Q: What does PBE0-D3(BJ)/SMD//B3LYP-D4 give for the aqueous cleavage of the In-O bond of In(OH)2(H2O)-OZn(OH)(H2O)2 (a cluster model of an oxide of In, Ga, Zn or Sn, such as IGZO or ITO) by HCl (3 further explicit waters, etchant at 1 mol/L, its parts already together, an alternative to the lowest path found, a path on which the metal first binds the new group) (remark: this method missed its lab check; the metal has fewer neighbors than in many solids, so may react far more easily than its film; the metal may hold too few waters; ωB97M-V's barriers on metals are below measured ones; forms with a further bridge, which can be much lower, were left out)?
A: The ΔG‡(25 °C, largest rise from reactants or any earlier minimum) is 25.6 kJ mol⁻¹.

Q: What does rev-vdW-DF2 give for the reaction Rh(CO)* → Rh* + CO* on Si-terminated MnP-type RhSi(011) (axes b < a < c) precovered with 15.2 Si per nm² (1.58 nm² cell) (remark: this method missed its lab check on clean surfaces' barriers; the surface itself rearranges; the clean surface was searched harder than the layer; the top lies below the separated reactants or products)?
A: The ΔE$_{TS}$ relative to the clean surface (gas-phase reference for both) is -1.26 eV.